Computed values

At the HSE06 level, Ca2Sb (space group I4/mmm) shows an electronic permittivity of 10.9, a refractive index of 3.31, a birefringence of 0.070, a reflectance below the gap of 0.287 and an electronic polarisability of 17.1 Å³ per formula unit.
According to r²SCAN and r²SCAN+rVV10, In2SiTe6 (space group C2/c) has an electronic permittivity of 10.4, an ionic permittivity of 19.6, a refractive index of 3.22, a birefringence of 0.892, a reflectance below the gap of 0.277 and an electronic polarisability of 61.0 Å³ per formula unit.
At the HSE06 level, mullite-type BiMn2O5 shows an electronic permittivity of 6.48, a refractive index of 2.55, a birefringence of 0.287, a reflectance below the gap of 0.190 and an electronic polarisability of 14.4 Å³ per formula unit.
According to r²SCAN, Ba2HfO4 (space group Pbam) (remark: has imaginary modes) has an electronic permittivity of 4.05, a refractive index of 2.01, a birefringence of 0.071, a reflectance below the gap of 0.113, an electronic polarisability of 14.2 Å³ per formula unit and a highest polar longitudinal frequency of 580 cm-1.
At the r²SCAN+U and HSE06 level, Bi2CuMnO6 (space group C2) shows an electronic permittivity of 7.01, an ionic permittivity of 32.3, a refractive index of 2.65, a birefringence of 0.110, a reflectance below the gap of 0.204 and an electronic polarisability of 19.1 Å³ per formula unit.
At the r²SCAN and r²SCAN+rVV10 level, aurivilliusite (Hg2OI) shows an electronic permittivity of 7.08, an ionic permittivity of 9.03, a refractive index of 2.66, a birefringence of 0.549, a reflectance below the gap of 0.206 and an electronic polarisability of 16.1 Å³ per formula unit.
According to r²SCAN+U and HSE06, Cu2MnO5 (space group P-1) has an electronic permittivity of 8.84, an ionic permittivity of 3.94, a refractive index of 2.97, a birefringence of 0.914, a reflectance below the gap of 0.247 and an electronic polarisability of 17.0 Å³ per formula unit.
According to r²SCAN and r²SCAN+rVV10, KTbS2 (space group R-3m) has an electronic permittivity of 4.53, an ionic permittivity of 6.66, a refractive index of 2.13, a birefringence of 0.263, a reflectance below the gap of 0.130 and an electronic polarisability of 13.2 Å³ per formula unit.
At the r²SCAN level, KMnO4 (space group Pnma) (remark: has imaginary modes) shows an electronic permittivity of 2.85, a refractive index of 1.69, a birefringence of 0.039, a reflectance below the gap of 0.065, an electronic polarisability of 8.55 Å³ per formula unit and a highest polar longitudinal frequency of 1033 cm-1. In the lab, it shows a refractive index of 1.59 (orthorhombic, at 589 nm, 298 K, anisotropic crystal).
According to HSE06, KCu2NbSe4 (space group Ama2) has an electronic permittivity of 5.51, a refractive index of 2.35, a birefringence of 0.193, a reflectance below the gap of 0.162 and an electronic polarisability of 29.0 Å³ per formula unit.
At the r²SCAN+U+rVV10 and HSE06 level, Tl2WCl6 (space group I4/mmm) (remark: has imaginary modes) shows an electronic permittivity of 3.96, a refractive index of 1.99, a birefringence of 0.046, a reflectance below the gap of 0.110, an electronic polarisability of 27.9 Å³ per formula unit and a highest polar longitudinal frequency of 340 cm-1.
According to HSE06, Sr3HoRhO6 (space group R-3c) has an electronic permittivity of 4.11, a refractive index of 2.03, a birefringence of 0.162, a reflectance below the gap of 0.115 and an electronic polarisability of 18.9 Å³ per formula unit.